PBEsol at r²SCAN's lattice gives a nearest-neighbor H$_{i}$–Cl$_{Te}$ pair in sphalerite ZnTe (q = 0, C2v) an average H–Zn bond length (2 bonds of the defect H, 64-site supercell, single k-point) of 1.727 angstrom and an average Cl–Zn bond length (2 bonds of the defect Cl, 64-site supercell, single k-point) of 2.384 angstrom.
HSE06 at r²SCAN's lattice predicts that a vacancy of S next to interstitial H in zinc-blende ZnS [F-43m] (charge +1, C2v symmetry) has an average H–Zn bond length (2 bonds of the defect H, 64-site supercell, single k-point) of 1.797 angstrom.